## MoPdSe4 (space group P2_1/c)
AM05 results
remark: doubtful: it includes the strain energy of another functional's geometry
PdSe2–MoSe2 mixing energy (Pbca endmembers as reference): -100.0 meV atom⁻¹